Mg2CuAl (space group P4mm), Zn substituting for Mg (next to 1 Al, 4 Cu and 8 Mg), 1 in 16 | AM05 | density of states within about 0.4 eV of the Fermi level: 0.344 states/eV per atom